Simulation summary

gaseous Ir(hfac)(CO)2, hfac: hexafluoroacetylacetonate by PBE0-D3(BJ) -> dipole moment 0.81 D, HOMO energy -7.57 eV, calculated HOMO-LUMO gap 4.36 eV, zero-point energy 226.3 kJ/mol, standard entropy at 298 K 555 J/(mol K)
L12 Cu₃Pd [Pm3̄m], relaxed using the r2SCAN functional by LAK + Boltzmann transport with a constant relaxation time (remark: the same calculation in r2SCAN missed its lab check on Hall coefficients for a constant mean free path) -> ordinary weak-field Hall coefficient at 295 K (negative if electron-like) -0.834 ×10⁻¹⁰ m³/C
reaction RuCp2* + O* → Ru(cyclo[CCHCHCHCH])(Cp)* + OH* on Ru(0001) by r²SCAN+rVV10//rev-vdW-DF2 (remark: this method puts whole depositions too far uphill) -> reaction energy (each species adsorbed separately) -1.76 eV
Cu substitutional at the Mo site of freestanding single-layer 2H-MoS₂ by HSE06 hybrid DFT (remark: such values missed their lab check) -> transition level above valence band (+1/0) 0.30 eV, transition level below conduction band (+1/0) 1.93 eV, transition level relative to the vacuum level (+1/0) -6.08 eV, transition level above valence band (0/-1) 1.33 eV, transition level below conduction band (0/-1) 0.89 eV, transition level relative to the vacuum level (0/-1) -5.05 eV
gaseous SbH2I, name: dihydridoiodoantimony by ωB97M-V//ωB97X-D3(BJ) (remark: not checked against measurements) -> vertical ionization energy 9.15 eV, adiabatic ionization energy 9.10 eV, adiabatic electron affinity 1.36 eV
anatase titanium dioxide, N interstitial migration, path: the lowest for long-range travel, charge +3 by GGA-PBEsol (remark: not checked against measurements) -> migration barrier 1.51 eV, migration volume (positive if pressure raises the barrier) 0.2 Å³, slope of the migration barrier with tensile biaxial strain in the (001) plane 29 meV/%, slope of the migration barrier with tensile strain under uniaxial stress along [100] (minimum over orientations) -44 meV/%, slope of the migration barrier with tensile strain under uniaxial stress along [100] (maximum over orientations) 68 meV/%
gas-phase dissociative electron attachment e⁻ + P(NMe2) → P⁻ + NMe2 by r²SCAN-D4//ωB97X-D3(BJ) (remark: not checked against measurements) -> thermochemical threshold energy at 0 K 1.90 eV
the reaction H2* + Cl* → HCl* + H* on Mo(110) precovered with 5.3 Cl per nm², 1.12 nm² cell by r²SCAN+rVV10//rev-vdW-DF2 (remark: not checked against measurements; the layer rearranges into a higher form than its reference, and a lower one may exist; an adsorbed state may be short-lived) -> reaction energy (each species adsorbed separately) 0.94 eV